Calculated properties

According to a mean-field microkinetic model on optB88-vdW//rev-vdW-DF2 (worse than guessing on published processes), thermal ALD of Rh on Rh(100) from Rh(MeCp)(chd), then O2, then H2 (doses: 10 Pa for 2 s then 100 Pa for 10 s then 100 Pa for 10 s, with 5 s purges, chd: 1,3-cyclohexadiene) (remark: this model missed its lab check; the model has no sink for the precursor's carbon, so any that stays limits growth; saturation is unsure, as dense layers rebuild the surface; the window has gaps) has an ALD window start temperature (temperature scan 50 to 400 °C) of 100 °C.